| Compound | Space group | Theory | Bulk modulus [GPa] | experiment |
|---|---|---|---|---|
| rock-salt silver(I) iodide | - | GGA-PBEsol | 47 | bulk modulus 26 GPa (B1, 298 K, high-pressure phase, extrapolated to zero pressure, Birch-Murnaghan fit with K0' assumed 5.4, high-pressure X-ray diffraction) |
| HfNbGe2O8 | I-4m2 | MACE-MPA-0 (machine-learned potential) | 199 | - |
| ordered CsTa₀.₅Nb₀.₅S₃ | No. 225 | PET-MAD-S 1.6+D3(BJ) (machine-learned potential) | 83 | - |
| VWCAs | R3m | PET-OMAD-S (machine-learned potential) | 208 | - |
| ordered InP₀.₅As₀.₅ | No. 216 | MACE-MPA-0 (machine-learned potential) | 60 | - |
| CaGa₂Al₂ | No. 44 | MACE-MPA-0 (machine-learned potential) | 48 | - |
| Zn₂Ag₃In₃ | No. 187 | PET-MAD-S 1.6 (machine-learned potential) | 61 | - |
| Ti₂PtNiSn₂ | No. 160 | MACE-MPA-0 (machine-learned potential) | 130 | - |
| Co₂Ni₃Si₁₀ | No. 139 | MACE-MPA-0 (machine-learned potential) | 186 | - |
| YScLa₂O₆ | No. 164 | MACE-MPA-0 (machine-learned potential) | 108 | - |
| VMoN₂ | No. 25 | MACE-MPA-0 (machine-learned potential) | 338 | - |
| wurtzite indium(III) phosphide | - | GGA-PBE | 60 | InP (F-43m): bulk modulus 72.5 GPa |